First-principles data

* indium tantalate in Cmmm, No. 65, electrons: r2SCAN+SOC Seebeck coefficient α for a doping density of 1e+18/cm³ at room temperature -468 μV K⁻¹, Seebeck coefficient α for a doping density of 1e+19/cm³ at room temperature -274 μV K⁻¹, Seebeck coefficient α for a doping density of 1e+20/cm³ at room temperature -110 μV K⁻¹, Seebeck coefficient α for a doping density of 1e+21/cm³ at room temperature -43 μV K⁻¹
* vanadium dioxide in I4/m, No. 87, at 600 K: r2SCAN+U cubic-to-harmonic force ratio in percent at classical thermal displacements 21, percent 4-phonon contribution to τ⁻¹ of heat-carrying phonons 11, wave-like tunneling share of κ_L in percent 12